aqueous [In(C4H3O4)(OH)(H2O)4]⁺, octahedral, singlet, ligand bound by 1 carboxyl O, protonated at carboxyl O; ligand, in any protonation state: maleate | B3LYP-D4/C-PCM with no outer waters | O-H bond distance (most positive H) 0.973 Å | vibrational ZPE 482.7 kJ/mol | ligancy of In 6
[Cu(C7H4O3)(H2O)4] in aqueous solution, octahedral, doublet, ligand bound by 1 carboxyl O and 1 phenolic O; ligand, in any protonation state: salicylate | B3LYP-D4/C-PCM with no outer waters | O-H bond distance (most positive H) 0.972 Å | vibrational ZPE 504.5 kJ/mol | ligancy of Cu 6
[Sn(C5H7O2)(OH)3(H2O)] in aqueous solution, distorted octahedral, singlet, ligand bound by 2 carbonyl O; ligand, in any protonation state: acetylacetonate | B3LYP-D4/C-PCM with no outer waters | O-H bond distance (most positive H) 0.973 Å | vibrational ZPE 459.6 kJ/mol | ligancy of Sn 6
aqueous [La(OH)3(H2O)4], roughly pentagonal bipyramidal, singlet | B3LYP-D4/C-PCM with no outer waters | O-H bond distance (most positive H) 0.970 Å | vibrational ZPE 338.6 kJ/mol | ligancy of La 7
aqueous [Hf(C2O4)(OH)3(H2O)]⁻ ion, distorted octahedral, singlet, ligand bound by 2 carboxyl O; ligand, in any protonation state: oxalate | B3LYP-D4/C-PCM with no outer waters | O-H bond distance (most positive H) 0.971 Å | vibrational ZPE 224.9 kJ/mol | ligancy of Hf 6
[NbOCl(OH)2(H2O)2] in aqueous solution, distorted octahedral singlet complex | B3LYP-D4/C-PCM with no outer waters | O-H bond distance (most positive H) 0.972 Å | vibrational ZPE 204.8 kJ/mol | ligancy of Nb 6
[Pt(OH)2(H2O)2] in aqueous solution, square-planar coordination, spin singlet | B3LYP-D4/C-PCM with no outer waters | O-H bond distance (most positive H) 0.974 Å | vibrational ZPE 200.2 kJ/mol | ligancy of Pt 4
[TiF(OH)(H2O)4]2+ cation in aqueous media, octahedral, S = 0 | B3LYP-D4/C-PCM with no outer waters | O-H bond distance (most positive H) 0.974 Å | vibrational ZPE 298.7 kJ/mol | ligancy of Ti 6
[Co(C5H5N)(H2O)5]2+ cation in aqueous media, octahedral, quartet, ligand bound by 1 ring N; ligand, in any protonation state: pyridine | B3LYP-D4/C-PCM with no outer waters | O-H bond distance (most positive H) 0.971 Å | vibrational ZPE 561.8 kJ/mol | ligancy of Co 6
[MoO(OH)3(H2O)] in aqueous solution, distorted trigonal bipyramidal, doublet | B3LYP-D4/C-PCM with no outer waters | O-H bond distance (most positive H) 0.973 Å | vibrational ZPE 178.0 kJ/mol | ligancy of Mo 5
[Ga(CN)(H2O)5]2+ cation in aqueous media, octahedral, singlet, ligand bound by 1 C; ligand, in any protonation state: cyanide | B3LYP-D4/C-PCM with no outer waters | O-H bond distance (most positive H) 0.974 Å | vibrational ZPE 353.7 kJ/mol | ligancy of Ga 6
aqueous [Sr(C3H2O4)(H2O)6], square antiprismatic, singlet, ligand bound by 2 carboxyl O; ligand, in any protonation state: malonate | B3LYP-D4/C-PCM with no outer waters | O-H bond distance (most positive H) 0.969 Å | vibrational ZPE 510.0 kJ/mol | ligancy of Sr 8